Calculations on LaPd<sub>4</sub>Zn<sub>2</sub>Al in R-3m with r²SCAN yield a La-site V<sub>zz</sub> of -15.5 ×10²¹ V/m², an asymmetry parameter η of the La EFG tensor of 0.00, a modulus of the lanthanum nuclear quadrupole coupling e²Qq/h of 77.4 MHz, a highest-frequency La NQR line of 16.6 MHz, a Zn-site V<sub>zz</sub> of 3.56 ×10²¹ V/m² and an asymmetry parameter η of the Zn EFG tensor of 0.00.

Calculations on NbFe<sub>4</sub>Cu in F-43m with r²SCAN yield a Nb-site V<sub>zz</sub> of 0.00 ×10²¹ V/m², a Fe-site V<sub>zz</sub> of -7.27 ×10²¹ V/m², an asymmetry parameter η of the Fe EFG tensor of 0.00 and a Cu-site V<sub>zz</sub> of 0.00 ×10²¹ V/m².

With r²SCAN, we obtain for Mg3In2Ga2 in C2/m an In-site V<sub>zz</sub> of -8.34 ×10²¹ V/m², an asymmetry parameter η of the In EFG tensor of 0.26, a modulus of the indium nuclear quadrupole coupling e²Qq/h of 156 MHz, a highest-frequency In NQR line of 25.8 MHz, a Ga-site V<sub>zz</sub> of 4.28 ×10²¹ V/m² and an asymmetry parameter η of the Ga EFG tensor of 0.78.

With r²SCAN, we obtain for Mg<sub>2</sub>Rh<sub>3</sub>P in R-3m a P-site V<sub>zz</sub> of -4.62 ×10²¹ V/m² and an asymmetry parameter η of the P EFG tensor of 0.00.

With r²SCAN+rVV10, we obtain for Ba<sub>2</sub>Ca<sub>2</sub>Sb<sub>2</sub>O in I4/mmm a Ba-site V<sub>zz</sub> of 0.92 ×10²¹ V/m², an asymmetry parameter η of the Ba EFG tensor of 0.00, a modulus of the barium nuclear quadrupole coupling e²Qq/h of 5.25 MHz, a highest-frequency Ba NQR line of 2.62 MHz, a Ca-site V<sub>zz</sub> of -3.49 ×10²¹ V/m² and an asymmetry parameter η of the Ca EFG tensor of 0.00.

Calculations on V<sub>2</sub>CS<sub>2</sub> in R-3m with r²SCAN+rVV10 yield a S-site V<sub>zz</sub> of -6.15 ×10²¹ V/m², an asymmetry parameter η of the S EFG tensor of 0.00, a modulus of the sulfur nuclear quadrupole coupling e²Qq/h of 10.3 MHz and a highest-frequency S NQR line of 5.16 MHz.

With r²SCAN, we obtain for ScRh<sub>2</sub>Ge in I4/mmm a Sc-site V<sub>zz</sub> of -0.84 ×10²¹ V/m², an asymmetry parameter η of the Sc EFG tensor of 0.00, a modulus of the scandium nuclear quadrupole coupling e²Qq/h of 4.47 MHz, a highest-frequency Sc NQR line of 0.959 MHz, a Rh-site V<sub>zz</sub> of 2.58 ×10²¹ V/m² and an asymmetry parameter η of the Rh EFG tensor of 0.00.

With r²SCAN+rVV10, we obtain for C<sub>10</sub>H<sub>8</sub>N<sub>2</sub>Se in P-1 a Se-site V<sub>zz</sub> of -53.4 ×10²¹ V/m² and an asymmetry parameter η of the Se EFG tensor of 0.62.

With r²SCAN+rVV10, we obtain for BaGdAgSe3 in Cmcm a Gd-site V<sub>zz</sub> of 4.86 ×10²¹ V/m², an asymmetry parameter η of the Gd EFG tensor of 0.11, a modulus of the gadolinium nuclear quadrupole coupling e²Qq/h of 149 MHz and a highest-frequency Gd NQR line of 74.7 MHz.

With r²SCAN, we obtain for Ta<sub>4</sub>Nb<sub>4</sub>Tc in I4/mmm a Ta-site V<sub>zz</sub> of 6.89 ×10²¹ V/m², an asymmetry parameter η of the Ta EFG tensor of 0.71, a modulus of the tantalum nuclear quadrupole coupling e²Qq/h of 528 MHz, a highest-frequency Ta NQR line of 107 MHz, a Nb-site V<sub>zz</sub> of -0.27 ×10²¹ V/m² and an asymmetry parameter η of the Nb EFG tensor of 0.09.

With r²SCAN, we obtain for PtAg2Au6 in C2/m an Ag-site V<sub>zz</sub> of 1.18 ×10²¹ V/m² and an asymmetry parameter η of the Ag EFG tensor of 0.33.

With r²SCAN, we obtain for NaNiPS4 in I4/mcm a Na-site V<sub>zz</sub> of 0.27 ×10²¹ V/m², an asymmetry parameter η of the Na EFG tensor of 0.00, a modulus of the sodium nuclear quadrupole coupling e²Qq/h of 0.680 MHz, a highest-frequency Na NQR line of 0.340 MHz, a Ni-site V<sub>zz</sub> of -19.0 ×10²¹ V/m² and an asymmetry parameter η of the Ni EFG tensor of 0.07.

Calculations on C<sub>2</sub>H<sub>10</sub>Ce<sub>2</sub>F<sub>10</sub>N<sub>2</sub> in C2/c with r²SCAN+rVV10 yield a N-site V<sub>zz</sub> of 2.46 ×10²¹ V/m², an asymmetry parameter η of the N EFG tensor of 0.19, a modulus of the nitrogen nuclear quadrupole coupling e²Qq/h of 1.22 MHz, a highest-frequency N NQR line of 0.970 MHz, a Ce-site V<sub>zz</sub> of -9.10 ×10²¹ V/m² and an asymmetry parameter η of the Ce EFG tensor of 0.98.

With r²SCAN+U, we obtain for NaCrF<sub>4</sub> in P2<sub>1</sub>/c a Na-site V<sub>zz</sub> of -0.89 ×10²¹ V/m², an asymmetry parameter η of the Na EFG tensor of 0.66, a modulus of the sodium nuclear quadrupole coupling e²Qq/h of 2.23 MHz, a highest-frequency Na NQR line of 1.20 MHz, a Cr-site V<sub>zz</sub> of 3.18 ×10²¹ V/m² and an asymmetry parameter η of the Cr EFG tensor of 0.07.

With r²SCAN, we obtain for Ga<sub>2</sub>S<sub>3</sub> in Imm2 a Ga-site V<sub>zz</sub> of -6.00 ×10²¹ V/m², an asymmetry parameter η of the Ga EFG tensor of 0.14, a modulus of the gallium nuclear quadrupole coupling e²Qq/h of 24.8 MHz and a highest-frequency Ga NQR line of 12.4 MHz.

Calculations on RuIn<sub>4</sub> in Im-3m with r²SCAN yield a Ru-site V<sub>zz</sub> of 0.00 ×10²¹ V/m², an In-site V<sub>zz</sub> of -25.4 ×10²¹ V/m², an asymmetry parameter η of the In EFG tensor of 0.00, a modulus of the indium nuclear quadrupole coupling e²Qq/h of 474 MHz and a highest-frequency In NQR line of 78.9 MHz.

With r²SCAN, we obtain for Hf2CuAl in P4/mmm a Hf-site V<sub>zz</sub> of 6.13 ×10²¹ V/m², an asymmetry parameter η of the Hf EFG tensor of 0.00, a modulus of the hafnium nuclear quadrupole coupling e²Qq/h of 499 MHz, a highest-frequency Hf NQR line of 107 MHz, a Cu-site V<sub>zz</sub> of -0.94 ×10²¹ V/m² and an asymmetry parameter η of the Cu EFG tensor of 0.00.

Calculations on Rb₂NaSbCl₆ in P2₁/c with r²SCAN+rVV10 yield a Rb-site V<sub>zz</sub> of 1.46 ×10²¹ V/m², an asymmetry parameter η of the Rb EFG tensor of 0.77, a modulus of the rubidium nuclear quadrupole coupling e²Qq/h of 4.71 MHz, a highest-frequency Rb NQR line of 2.57 MHz, a Na-site V<sub>zz</sub> of -0.098 ×10²¹ V/m² and an asymmetry parameter η of the Na EFG tensor of 0.54.

Calculations on LiLa2Pt4Ge3 in P-4m2 with r²SCAN yield a Li-site V<sub>zz</sub> of 0.12 ×10²¹ V/m², an asymmetry parameter η of the Li EFG tensor of 0.00, a modulus of the lithium nuclear quadrupole coupling e²Qq/h of 0.112 MHz, a highest-frequency Li NQR line of 0.056 MHz, a La-site V<sub>zz</sub> of -5.48 ×10²¹ V/m² and an asymmetry parameter η of the La EFG tensor of 0.04.

Calculations on FrZnBi in P-6m2 with r²SCAN+rVV10 yield a Bi-site V<sub>zz</sub> of -36.6 ×10²¹ V/m², an asymmetry parameter η of the Bi EFG tensor of 0.00, a modulus of the bismuth nuclear quadrupole coupling e²Qq/h of 373 MHz and a highest-frequency Bi NQR line of 62.2 MHz.

Calculations on YAu<sub>4</sub>GaAl<sub>2</sub> in R-3m with r²SCAN yield an Al-site V<sub>zz</sub> of 3.30 ×10²¹ V/m², an asymmetry parameter η of the Al EFG tensor of 0.00, a modulus of the aluminum nuclear quadrupole coupling e²Qq/h of 11.7 MHz and a highest-frequency Al NQR line of 3.51 MHz.

Calculations on MnIr<sub>5</sub>Al<sub>4</sub> in P4/mmm with r²SCAN yield a Mn-site V<sub>zz</sub> of 1.17 ×10²¹ V/m², an asymmetry parameter η of the Mn EFG tensor of 0.00, a modulus of the manganese nuclear quadrupole coupling e²Qq/h of 9.37 MHz and a highest-frequency Mn NQR line of 2.81 MHz.

With r²SCAN+U+rVV10, we obtain for Rb<sub>2</sub>CrSnBr<sub>6</sub> in I4/mmm a Rb-site V<sub>zz</sub> of -0.20 ×10²¹ V/m², an asymmetry parameter η of the Rb EFG tensor of 0.00, a modulus of the rubidium nuclear quadrupole coupling e²Qq/h of 0.660 MHz, a highest-frequency Rb NQR line of 0.330 MHz, a Cr-site V<sub>zz</sub> of 6.28 ×10²¹ V/m² and an asymmetry parameter η of the Cr EFG tensor of 0.00.

Calculations on RbZn2AsH2 in Cmcm with r²SCAN yield a Rb-site V<sub>zz</sub> of 1.02 ×10²¹ V/m², an asymmetry parameter η of the Rb EFG tensor of 0.01, a modulus of the rubidium nuclear quadrupole coupling e²Qq/h of 3.29 MHz, a highest-frequency Rb NQR line of 1.65 MHz, a Zn-site V<sub>zz</sub> of -2.55 ×10²¹ V/m² and an asymmetry parameter η of the Zn EFG tensor of 0.15.

With r²SCAN, we obtain for Ba2AgAu in Amm2 an Ag-site V<sub>zz</sub> of 5.27 ×10²¹ V/m² and an asymmetry parameter η of the Ag EFG tensor of 0.67.

Calculations on Ca<sub>4</sub>AsTe<sub>2</sub>Cl in P2/m with r²SCAN+rVV10 yield an As-site V<sub>zz</sub> of 3.53 ×10²¹ V/m², an asymmetry parameter η of the As EFG tensor of 0.67, a modulus of the arsenic nuclear quadrupole coupling e²Qq/h of 26.6 MHz, a highest-frequency As NQR line of 14.3 MHz, a Cl-site V<sub>zz</sub> of 1.68 ×10²¹ V/m² and an asymmetry parameter η of the Cl EFG tensor of 0.97.

Calculations on NbMn<sub>12</sub> in I-4m2 with r²SCAN yield a Nb-site V<sub>zz</sub> of -0.74 ×10²¹ V/m², an asymmetry parameter η of the Nb EFG tensor of 0.00, a modulus of the niobium nuclear quadrupole coupling e²Qq/h of 5.75 MHz and a highest-frequency Nb NQR line of 0.958 MHz.

Calculations on La<sub>8</sub>Ag<sub>2</sub>Sn in C2/m with r²SCAN yield an Ag-site V<sub>zz</sub> of 4.72 ×10²¹ V/m², an asymmetry parameter η of the Ag EFG tensor of 0.78, a Sn-site V<sub>zz</sub> of -6.91 ×10²¹ V/m² and an asymmetry parameter η of the Sn EFG tensor of 0.08.

Calculations on La<sub>2</sub>Rh<sub>3</sub>IrSb<sub>4</sub> in P-4m2 with r²SCAN yield a La-site V<sub>zz</sub> of 1.49 ×10²¹ V/m², an asymmetry parameter η of the La EFG tensor of 0.88, a modulus of the lanthanum nuclear quadrupole coupling e²Qq/h of 7.42 MHz and a highest-frequency La NQR line of 1.46 MHz.

With r²SCAN+rVV10, we obtain for Cu<sub>2</sub>GeTe<sub>2</sub> in C2/c a Cu-site V<sub>zz</sub> of 4.83 ×10²¹ V/m², an asymmetry parameter η of the Cu EFG tensor of 0.34, a modulus of the copper nuclear quadrupole coupling e²Qq/h of 25.7 MHz, a highest-frequency Cu NQR line of 13.1 MHz, a Ge-site V<sub>zz</sub> of -5.65 ×10²¹ V/m² and an asymmetry parameter η of the Ge EFG tensor of 0.83.

Calculations on Ba<sub>2</sub>Au<sub>4</sub>GaSi<sub>3</sub> in P-4m2 with r²SCAN yield a Ba-site V<sub>zz</sub> of 3.35 ×10²¹ V/m², an asymmetry parameter η of the Ba EFG tensor of 0.35, a modulus of the barium nuclear quadrupole coupling e²Qq/h of 19.1 MHz, a highest-frequency Ba NQR line of 9.77 MHz, a Ga-site V<sub>zz</sub> of -4.89 ×10²¹ V/m² and an asymmetry parameter η of the Ga EFG tensor of 0.00.

Calculations on Tc<sub>8</sub>N in P-3m1 with r²SCAN yield a N-site V<sub>zz</sub> of -0.60 ×10²¹ V/m², an asymmetry parameter η of the N EFG tensor of 0.00, a modulus of the nitrogen nuclear quadrupole coupling e²Qq/h of 0.298 MHz and a highest-frequency N NQR line of 0.224 MHz.